PtIr<sub>2</sub> in P-3m1, No. 164 by r²SCAN → atomic volume 15 Å³/atom
TiZr<sub>2</sub>Al in I4/mmm, No. 139 by optB88-vdW → atomic volume 20 Å³/atom
KAg<sub>3</sub>ZrSe<sub>4</sub> in P-43m, No. 215, -0.8% uniaxial deformation along [110] by HISS → atomic volume 31 Å³/atom
ordered Cs<sub>2</sub>CaTe<sub>0.5</sub>S<sub>1.5</sub> in Cm, No. 8 by GGA-PBEsol → atomic volume 39 Å³/atom
HgBi2F8 in C2/m by r²SCAN → atomic volume 16 Å³/atom
monoclinic HfSnTe4 in C2/m by rev-vdW-DF2 → atomic volume 33 Å³/atom
Ca<sub>2</sub>SbN<sub>3</sub> in C2/c, No. 15 by HSEsol → atomic volume 15 Å³/atom
CaSnTe<sub>2</sub> in P4/mmm, No. 123 by GGA-PBEsol → atomic volume 31 Å³/atom